Simulation summary

Q: What does r²SCAN+rVV10 give for a neutral Sc atom on Ga's site in hydrogen-covered GaN(0001) (θ(H) = 3/4, in-plane cell area 1.05 nm²)?
A: The mean length of the Sc atom's bonds to the host (in the top atomic layer (a covered site)) is 2.09 Å, the mean length of the Sc atom's bonds to the host (in the top atomic layer (a threefold site)) is 2.04 Å, the average bond distance ⟨r⟩ to the surrounding host atoms for Sc in the third atomic plane is 2.07 angstrom and the mean length of the Sc atom's bonds to the host (in the fifth atomic layer) is 2.07 Å.